F on O's site in amorphous InGaZnO4 (cooled at 3 K/ps) (at an O site originally bonded to Zn at 1.99 Å, In at 2.03 Å, In at 2.05 Å, Fermi level at the conduction band minimum, against ½F2 and ½O2) was studied in HISS (remark: a learned potential made the glass; not checked against measurements; one site in one model), where its defect formation energy, q = +1 equals -0.45 eV.